compound & case & functional & remark & d_min(Mo–Mo) [Å] & Mo-Mo bond length (max) [Å] & Mo–F(ads) bond length [Å] \\
\hline
clean (110) surface of molybdenum & surface Mo atom (bonded to 10 Mo, and to F of the adsorbate; level with the adsorbate-free surface's top heavy atom; one of 7 alike) beside reacted ClF3 (split into Cl (on Mo) and 3 × F (on Mo)), coverage = 0.89/nm2 & r2SCAN+rVV10 & other products may be lower & 2.56 & 3.22 & 2.12 \\